When the (001) surface of fcc La (space group Fm-3m) (15.4 Å film) is calculated with PBEsol (remark: doubtful), the mean density of states in a window of roughly ±0.2 eV centred on EF is 1.553 states/eV per atom.

When a (101̄0) slab of Rh2 Th1 (space group P6₃/mmc) (16.2-Å-thick slab) is calculated with r2SCAN, the mean density of states in a window of roughly ±0.2 eV centred on EF is 0.545 states/eV per atom.